Simulation summary

| formula | space group | theory | result |
|---|---|---|---|
| Rb2Au6Pb | P-3m1 | r²SCAN | average volume per atom 25 Å³/atom |
| orthorhombic WScGdO6 | Pna21 | PBE0 | maximum magnetic moment on an individual atom 6.89 Bohr magnetons; volume magnetization μ_0M 0.00 T; ferromagnetic stabilization energy relative to the lowest competing magnetic order 0.0 meV per magnetic atom |
| ScAuIn | P-62m | r²SCAN | mass per unit volume 9.67 g/cm³; energy relative to the most stable decomposition products 5 meV per atom; cohesive energy of the solid 4.03 eV atom⁻¹; Fermi-level density of states 0.23 per eV per atom |
| orthorhombic Sn2Ga2Sr3 | Immm | r²SCAN | mass per unit volume 4.90 g/cm³; energy relative to the most stable decomposition products -4 meV per atom; cohesive energy of the solid 3.23 eV atom⁻¹; Fermi-level density of states 0.27 per eV per atom |
| orthorhombic ordered K0.5Li0.5FeO2 | Ama2 | r²SCAN | maximum magnetic moment on an individual atom 3.48 Bohr magnetons; volume magnetization μ_0M 0.00 T; ferromagnetic stabilization energy relative to the lowest competing magnetic order -456 meV per magnetic atom |
| cubic RhPS | P213 | HSE06 | calculated direct band gap 2.49 eV |
| cubic InCuK2Cl6 | Fm-3m | r²SCAN+rVV10 | ΔH_f -1.6 eV atom⁻¹ |
| monoclinic VCl4 (vanadium tetrachloride) | P21/c | r²SCAN+U | calculated direct band gap 0.87 eV |
| monoclinic MnZn2O3 | Cm | r²SCAN+U | maximum magnetic moment on an individual atom 4.00 Bohr magnetons; volume magnetization μ_0M 0.00 T; ferromagnetic stabilization energy relative to the lowest competing magnetic order -82 meV per magnetic atom |
| rhombohedral WCl3 (tungsten(III) chloride) | R-3 | r²SCAN+U+rVV10 | net magnetic moment μ 0.0 μB per atom |
| triclinic Ti2Pd4CaO13 | P-1 | r²SCAN | net magnetic moment μ 0.0 μB per atom |
| Ba2HgBi6 | Fm-3m | r²SCAN+rVV10 | average volume per atom 35 Å³/atom |